Computed values

bare monoclinic ZrO2(-111), surface Zr atom (bonded to 6 O, and to Br of the adsorbate; 0.8 Å below the adsorbate-free surface's top heavy atom) beside reacted Br2 (split into Br (on Zr) and Br (on O and Zr)), coverage 0.75 per nm² | r2SCAN ΔSCF on r2SCAN+rVV10 geometries (remark: its lab check passed, but had no case like this; other products may be lower; less sure for a transition metal in a compound) | ΔEB(Zr 3d5/2) relative to the substrate line -0.10 eV | initial-state part of BE(Zr 3d5/2) − BE(substrate Zr 3d5/2) -0.15 eV | relaxation contribution to the Zr 3d5/2 chemical shift with respect to the substrate peak 0.05 eV